{"formula": "cubic SiC", "sg": "No. 216", "case": "substitutional S on the C site at the Si-core 90° Shockley partial, Burgers vector 1/6⟨112⟩, line along ⟨110⟩, glide plane (111), core structure: glide set, with the double-period reconstruction, one defect per 12.3 Å of line", "xc": "r2SCAN", "remark": "this method missed its lab check in Si", "segregation energy to the dislocation for charge state +2, sign chosen so that positive means attraction [eV]": 1.25}
{"formula": "cubic Si", "sg": "No. 227", "case": "substitutional Mo on the Si site at the 90° Shockley partial dislocation, Burgers vector 1/6⟨112⟩, line along ⟨110⟩, glide plane (111), core structure: glide set, with the double-period reconstruction, one defect per 15.4 Å of line", "xc": "dielectric-dependent r2SCAN hybrid on r2SCAN geometries", "remark": "the same calculation in r2SCAN missed its lab check", "binding energy to the dislocation (positive = attractive) for a mid-gap Fermi level, charge state -1 at the core and 0 in the bulk [eV]": 0.71}
{"formula": "cubic InP", "sg": "No. 216", "case": "V_P at the P core of the 90° Shockley partial dislocation, Burgers vector 1/6⟨112⟩, line along ⟨110⟩, glide plane (111), core structure: glide set, with the double-period reconstruction, one defect per 16.7 Å of line", "xc": "r2SCAN", "remark": "this method missed its lab check in Si; includes the potential of a charged line, which depends on the cell; a neighbour fills the vacancy at the core or in the bulk", "binding energy to the dislocation (positive = attractive) at a Fermi level 0.49 eV above the VBM [eV]": 1.55, "binding energy to the dislocation (positive = attractive) at a Fermi level 1.03 eV above the VBM [eV]": 2.15}